DFT results

## a-InGaZnO4 model prepared by cooling at 3 K/ps, In atom (neighbours O at 2.05, 2.09, 2.18, 2.24 and 2.25 Å; nearest metal In at 3.13 Å; 2.4 Å from the defect) at an O vacancy (charge +1; the missing O was bonded to 2 In and 1 Ga; nearest metals Ga at 1.7 Å, In at 1.9 Å, In at 2.4 Å, Zn at 3.2 Å and Zn at 3.3 Å)
HSE06 on r2SCAN geometries results
remark: a learned potential made the glass; this form is never the stable one in HSE06
s-like net spin within the atom's PAW radius: -0.001 electrons
p spin population ρp inside the atom's PAW sphere: -0.001 electrons
net spin of d character in the atom's projector augmented-wave sphere: 0.001 electrons

## gaseous SnH3(CF3), name: trihydrido(trifluoromethyl)tin
binary-encounter-Bethe (BEB) theory on Hartree-Fock orbitals with an ωB97M-V threshold results
remark: not checked against measurements
total ionisation cross section σ_ion for 12 eV electrons: 0.0548 Å²
total ionisation cross section σ_ion for 15 eV electrons: 0.704 Å²
total ionisation cross section σ_ion for 20 eV electrons: 2.14 Å²
total ionisation cross section σ_ion for 30 eV electrons: 4.96 Å²
total ionisation cross section σ_ion for 50 eV electrons: 7.58 Å²
total ionisation cross section σ_ion for 70 eV electrons: 8.42 Å²

## amorphous SiO2 with 4.1 OH/nm², Mo(CO)6 adsorbed on a full inhibitor layer of pivalic acid (bound by tBuCOOH + OH* → C5H9O2* + H2O; 2.8 per nm²), surface cell area 1.45 nm², p = 10 Pa
transition-state theory on rev-vdW-DF2//r2SCAN+rVV10 results
remark: not checked against measurements; one patch of a glass that a learned potential made; the slab has a lower form; with estimated vibrations
log₁₀ of the equilibrium fractional surface coverage of the undissociated molecule at 250 °C, reactions excluded: -8.8

## splitting of Mo(CO)(NO)* into co-products Mo(CO)* and NO* on the (110) face of molybdenum
harmonic transition-state theory on rev-vdW-DF2 results
remark: this method missed its lab check on barriers; the saddle has no imaginary mode on a rigid slab; an earlier saddle may be higher
log10 kf(200 °C) in s⁻¹: 4.7
log10 kf(300 °C) in s⁻¹: 6.1
log10 kf(400 °C) in s⁻¹: 7.0
log10 kb (s⁻¹ per site, unit coverages) at 300 °C: 10.1

## one H2 molecule on free-standing pristine monolayer InSe
HSE06-D3(BJ) on r2SCAN+rVV10 geometries results
remark: r2SCAN+rVV10 missed its lab check on the few such cases measured
physisorption energy (negative if bound): -0.068 eV
relative energy ΔE at the minimum within the pore (free-gas reference): 0.48 eV

## bare W(110) surface, (diisopropylamino)silane adsorbed on a full inhibitor layer of butanethiol (bound by BuSH → C4H9* + S* + ½ H2; 2.7 per nm²), less one molecule per cell,, surface cell area 1.48 nm², p = 10 Pa
transition-state theory on r2SCAN+rVV10 results
remark: not checked against measurements; with estimated vibrations
log₁₀ of the equilibrium fractional surface coverage of the undissociated molecule at 250 °C, reactions excluded: 0.0

## gaseous V(OMe)3, name: trimethoxovanadium
ωB97X-D3(BJ) results
zero-point vibrational energy (ZPVE): 3.386 eV

## rock-salt YTe [Fm-3m], r2SCAN structure
LAK + Boltzmann transport with a constant mean free path results
remark: the same calculation in r2SCAN missed its lab check; without dispersion, so weakly bound layers or chains may lie too far apart; the lattice has imaginary phonons at 295 K in one or more functionals
low-field Hall coefficient R0 at T = 295 K: -2.90 ×10⁻¹⁰ m³/C